Computed values

Task: estimate the r2SCAN + T-matrix and Boltzmann transport result for an As dopant on a Ga site in GaP (charge +2, no free-carrier scattering, 1e20 defects/cm³) (remark: this method missed its lab check on dopants that give free carriers; the defect's scattering is probably a little low).
Answer: phonon thermal conductivity at 300 K with defect-induced force-constant changes but no mass difference 79.9 W/m-K